Simulation summary

compound, system, method, remark, "formation energy at the Fermi energy of the electrode, using the F2 molecule as the chemical potential reference [eV]"
interstitial F in a stack of monoclinic HfO2(010) between TiN(001) electrodes, "2.0 Å from the electrode's outer plane at interface 1, 9.4×10¹³ per cm²", LAK, one site in one model; the defect moves or rebonds away from this site; includes another atom's leaving its site; includes a wider rearrangement of the stack; not checked against measurements, -5.97